ωB97M-V/C-PCM//B3LYP-D4 gives peracetic acid/HF-mediated oxidation of the Ge-Ge bond of Ge(GeH3)3-GeH3 (cluster model for Ge) in water (3 further explicit waters, etchant at 1 mol/L, its parts already together, one-step oxidation) (remark: this method missed its lab check; probably too high, as this functional overestimates saddles with a long O-O bond) a Gibbs free energy of activation from the separated reactants, 2 × Ge–O formed, Ge–Ge and O–O broken, T = 25 °C of 162.5 kJ mol⁻¹.